When In₃GaN₃As [No. 156] (strained +3% in shear between [0001] and [112̄0]) is calculated with PET-OMAD-S (machine-learned potential) (remark: without LO-TO splitting), the highest optical phonon frequency at Γ is 551 cm^-1.